Computed values

InN (space group P-6m2) by r2SCAN (remark: doubtful: it includes the strain energy of another functional's geometry) => energy relative to the wurtzite structure 579.7 meV/atom